Computed values

Calculations on a Na-for-Ga substitution in zinc-blende gallium monoarsenide in F-43m (overall spin moment 1 μB when the defect charge is -1, 0 μB when it is -2) with DD-r2SCAN (remark: such values missed their lab check) yield a ħΩ (charge -1, -1/-2 configuration coordinate) of 10 meV, a Franck–Condon shift dFC in charge state -2, from the geometry of charge state -1 of 0.24 eV, a Huang–Rhys factor for lattice relaxation after the charge-state change -1 → -2, evaluated in charge state -2 of 22, a ħΩ (charge -2, -1/-2 configuration coordinate) of 10 meV and a full width at half maximum of the emission band at 0 K for electron capture at charge -1 of 0.11 eV. Calculations on B on Si's site next to Ga on Si's site in diamond cubic Si in Fd-3m (net spin 0 μB at charge 0 and 1 μB at charge -1) with HSE06 (remark: the spin is unsure; such values missed their lab check) yield a ħΩ (charge 0, 0/-1 configuration coordinate) of 13 meV, a Franck–Condon shift dFC in charge state -1, from the geometry of charge state 0 of 0.41 eV, a Huang–Rhys factor for lattice relaxation after the charge-state change 0 → -1, evaluated in charge state -1 of 21, a ħΩ (charge -1, 0/-1 configuration coordinate) of 19 meV and a full width at half maximum of the emission band at 0 K for electron capture at charge 0 of 0.16 eV. With r2SCAN, we obtain for a vacancy of Y in cubic Y2O3 in Ia-3 (on the Y site with 6 O neighbours at a mean 2.28 Å, net spin 3 μB at charge +2 and 2 μB at charge +1) (remark: the spin is unsure; one charge would lose its carrier to a band; such values missed their lab check) a ħΩ (charge +2, +2/+1 configuration coordinate) of 25 meV, a Franck–Condon shift dFC in charge state +1, from the geometry of charge state +2 of 0.71 eV, a Huang–Rhys factor for lattice relaxation after the charge-state change +2 → +1, evaluated in charge state +1 of 18, a ħΩ (charge +1, +2/+1 configuration coordinate) of 30 meV and a full width at half maximum of the emission band at 0 K for electron capture at charge +2 of 0.45 eV. Calculations on the O-O pair (O(i)–O(i)) in β-trisilicon tetranitride (total magnetic moment 0 μB for q = 0 and 1 μB for q = -1, metastable configuration at q = 0) with r2SCAN (remark: such values missed their lab check) yield a ħΩ (charge 0, 0/-1 configuration coordinate) of 45 meV, a Franck–Condon shift dFC in charge state -1, from the geometry of charge state 0 of 1.07 eV, a Huang–Rhys factor for lattice relaxation after the charge-state change 0 → -1, evaluated in charge state -1 of 21, a ħΩ (charge -1, 0/-1 configuration coordinate) of 45 meV and a full width at half maximum of the emission band at 0 K for electron capture at charge 0 of 0.58 eV. With HSE06, we obtain for a Mg-for-Al substitution in rhombohedral perovskite lanthanum aluminium oxide (overall spin moment 2 μB when the defect charge is +1, 1 μB when it is 0) (remark: such values missed their lab check) a ħΩ (charge +1, +1/0 configuration coordinate) of 26 meV, a Franck–Condon shift dFC in charge state 0, from the geometry of charge state +1 of 1.25 eV, a Huang–Rhys factor for lattice relaxation after the charge-state change +1 → 0, evaluated in charge state 0 of 32 and a ħΩ (charge 0, +1/0 configuration coordinate) of 33 meV. With HSE06, we obtain for C on La's site in hexagonal La2O3 in P-3m1 (net spin 1 μB at charge +2 and 0 μB at charge +1) (remark: the same atoms are lower as another defect; such values missed their lab check) a ħΩ (charge +2, +2/+1 configuration coordinate) of 22 meV, a Franck–Condon shift dFC in charge state +1, from the geometry of charge state +2 of 1.52 eV, a Huang–Rhys factor for lattice relaxation after the charge-state change +2 → +1, evaluated in charge state +1 of 54, a ħΩ (charge +1, +2/+1 configuration coordinate) of 25 meV and a full width at half maximum of the emission band at 0 K for electron capture at charge +2 of 0.56 eV. With DD-r2SCAN, we obtain for In on Sn's site in rutile SnO2 in P42/mnm (net spin 1 μB at charge 0 and 0 μB at charge -1) (remark: such values missed their lab check) a ħΩ (charge 0, 0/-1 configuration coordinate) of 26 meV, a Franck–Condon shift dFC in charge state -1, from the geometry of charge state 0 of 1.36 eV, a Huang–Rhys factor for lattice relaxation after the charge-state change 0 → -1, evaluated in charge state -1 of 39, a ħΩ (charge -1, 0/-1 configuration coordinate) of 30 meV and a full width at half maximum of the emission band at 0 K for electron capture at charge 0 of 0.53 eV. Calculations on a Fe-for-Hf substitution in hafnium zirconate in Pc (total magnetic moment 4 μB for q = +2 and 5 μB for q = +1, metastable configuration at q = +1) with DD-r2SCAN (remark: the same atoms are lower as another defect; a lower electronic state was found; such values missed their lab check) yield a ħΩ (charge +2, +2/+1 configuration coordinate) of 36 meV, a Franck–Condon shift dFC in charge state +1, from the geometry of charge state +2 of 1.47 eV, a Huang–Rhys factor for lattice relaxation after the charge-state change +2 → +1, evaluated in charge state +1 of 36 and a ħΩ (charge +1, +2/+1 configuration coordinate) of 36 meV.